Calculated properties

Within r2SCAN, Co on Hf's site in monoclinic HfO2 (P21/c) (in its lowest form at each charge) (remark: not checked against measurements) is found to have a relaxation volume (charge -2, Fermi level at the valence band top) of 2.9 Å³ and a relaxation volume (charge -2, Fermi level at the conduction band bottom) of 1.2 Å³. Within r2SCAN with spin–orbit coupling + Boltzmann transport with a constant mean free path, CaHg3 (P63/mmc) (cell and coordinates from the r²SCAN meta-GGA) (remark: not checked against measurements) is found to have a transverse orbital magnetoresistance Δρ/ρ (averaged over three axes, with field times mean free path at 100 T nm) of 3.4 %, a transverse orbital magnetoresistance Δρ/ρ (averaged over three axes, with field times mean free path at 1000 T nm) of 66 %, a longitudinal orbital magnetoresistance Δρ/ρ (averaged over three axes, with field times mean free path at 100 T nm) of 1.7 % and a longitudinal orbital magnetoresistance Δρ/ρ (averaged over three axes, with field times mean free path at 1000 T nm) of 30 %. Within r2SCAN+rVV10//rev-vdW-DF2, the decomposition of chemisorbed or physisorbed TiI4 to surface-bound TiI3 and I on Si/Ti-terminated Ti5Si3(0001) (remark: this method puts whole depositions too far uphill; run without spin, with rev-vdW-DF2's change with spin added; the program warned about an electronic state) is found to have a reaction energy (each species adsorbed separately) of -2.31 eV. An O atom (bonded to 3 In and 1 Zn at 2.00 to 2.26 Å) in amorphous indium gallium zinc oxide with an atomic ratio of In:Ga:Zn = 4:2:3 (sample 4, generated by quenching, no defect introduced) was studied in r2SCAN with semicore states (remark: such values missed their lab check; a learned potential made the glass), where its quadrupole coupling C_Q of ¹⁷O equals -3.39 MHz.